Calculated properties

Compound; System; Theory; Remark; Rh 4d component of the MO hosting the attached electron after anion rearrangement [%]; C 2p component of the MO hosting the attached electron after anion rearrangement [%]; Rh 5s component of the MO hosting the attached electron after anion rearrangement [%]; r_rms of the excess-electron orbital (rearranged anion) [Å]
gaseous Rh(MeCp)(C4H6); name: (butadiene)(methylcyclopentadienyl)rhodium; ωB97M-V//ωB97X-D3(BJ); the ion is at best metastable; 55; 34; 6; 1.8